According to DFT-HSE06, a neutral palladium vacancy (site 1 of 3) in orthorhombic Al₃GaLa₂Pd₄ (C222) (30-atom cell) has a DOS near E_F (about ±0.4 eV) of 0.481 states/eV per atom. According to RS-DDH, Rb substituting for K in KTe3O6F (R-3) (1 in 4) has a calculated largest E_g near the Fermi energy of 5.286 eV and a calculated gap between the highest occupied and lowest unoccupied levels of 5.286 eV. At the rVV10 level, NbI3Br (C2/m) shows a formation enthalpy of -0.95 eV per atom. At the WC level, a neutral silver vacancy (site 2 of 4) in tetragonal Ag₉Al₂Sn (P4/mmm) (24-atom cell, from the pure elements) (remark: doubtful: it includes the strain energy of another functional's geometry) shows a formation energy of 1.06 eV.